Simulation summary

Sr₃IrC₃N₃ in P6₃/m, #176, temperature: 600, carriers: holes, doping: 19 by DFT-r2SCAN => p-type power factor anisotropy at 600 K (AMSET, best-axis peak over worst-axis value at the same doping) 1.1, maximum p-type thermoelectric figure of merit at 600 K (assumed κ_L) 0.11, hole deformation potential 2.1 eV, electronic relative permittivity ε_el provided to AMSET 5.1, static relative permittivity supplied to AMSET 11.5, effective polar phonon frequency in energy units 32 meV